Simulation summary

monoclinic Cs2BeSiTe4 [C2] was studied in G₀W₀@r²SCAN (with r²SCAN's spin-orbit coupling added), where its calculated Eg^dir (G0W0+SOC) equals 3.12 eV and its calculated energy difference between the lowest direct and fundamental quasiparticle gaps (G₀W₀ including spin–orbit coupling) equals 0.12 eV.

Within G₀W₀@r²SCAN, orthorhombic BeCN2 [Cmc21] is found to have a calculated Eg^dir (G0W0+SOC) of 3.97 eV and a calculated energy difference between the lowest direct and fundamental quasiparticle gaps (G₀W₀ including spin–orbit coupling) of 1.55 eV.